DFT-r2SCAN gives MgZnAl [Cmcm] a V/N of 17.8 Å³ per atom.

DFT-HSE06 gives Al₈CoFeHf₂ [I4/mmm, no. 139] a V/N of 15.4 Å³ per atom.